Simulation summary

We ran DFT-r2SCAN on Rb2Ba4Si2O9 [I4/m, tetragonal] and found that its D_calc is 5.03 g/cm3, its formation energy with respect to competing phases is 43 meV/atom and its cohesion energy is 5.49 eV per atom.
We ran DFT-r2SCAN on O3-type NaCrS2 [R-3m, rhombohedral] and found that its bulk modulus B_0 is 66 GPa.
We ran DFT-r2SCAN on RhO(OH) [Pmn21] and found that its formation energy from the elements is -1.02 eV per atom.
We ran DFT-r2SCAN on Ce2AuN2Br [P21/m, monoclinic] and found that its bulk modulus B_0 is 74 GPa.
We ran PBE0 on MgBeO2 [I-42d, tetragonal] and found that its calculated lowest direct bandgap is 7.27 eV, its D_calc is 3.01 g/cm3 and its formation energy with respect to competing phases is 142 meV/atom.
When Sc2ZnIn [Fm-3m, cubic] is calculated with DFT-r2SCAN, the largest site-resolved magnetic moment is 0.05 Bohr magnetons, the μ_0M is 0.02 T, the magnitude of the spin polarization at the Fermi level is 1 % and the energy advantage of parallel spin alignment over the best alternative arrangement is 0.2 meV per magnetic atom.
We ran DFT-r2SCAN on cubic fluoroperovskite RbBeF3 and found that its centroid of the occupied Rb p-projected density of states is -5.64 eV and its offset of the lower fluorine p-band edge above the upper rubidium p-band edge is -1.26 eV.
We ran DFT-r2SCAN on ScNiAl4Si2 [R-3m, rhombohedral] and found that its D_calc is 3.24 g/cm3, its cohesion energy is 4.48 eV per atom and its density of states at the Fermi level is 0.21 per eV per atom.